According to DD-r2SCAN, Hf on Al's site next to Si on Al's site in wurtzite AlN (space group P63mc) (in its lowest form at each charge) (remark: not checked against measurements) has a lowest eigenvalue of the elastic dipole tensor in charge state +1, with the Fermi level at the VBM (positive for lattice expansion) of 3.4 eV, an intermediate principal double-force moment of the defect (elastic dipole, positive = expansive), charge +1, Fermi level at the top of the valence band of 8.4 eV and a maximum eigenvalue of the elastic dipole tensor P_ij for q = +1 and E_F = E_VBM (positive = expansive) of 10.5 eV.
At the DD-r2SCAN level, a defect pair of an interstitial copper atom and lanthanum on the hafnium site in monoclinic hafnium oxide (ground-state configuration in each charge state) (remark: the supercell may bias an open shell's anisotropy; not checked against measurements) shows a lowest eigenvalue of the elastic dipole tensor in charge state +1, with the Fermi level at the VBM (positive for lattice expansion) of 21.2 eV, an intermediate principal double-force moment of the defect (elastic dipole, positive = expansive), charge +1, Fermi level at the top of the valence band of 24.2 eV and a maximum eigenvalue of the elastic dipole tensor P_ij for q = +1 and E_F = E_VBM (positive = expansive) of 36.6 eV.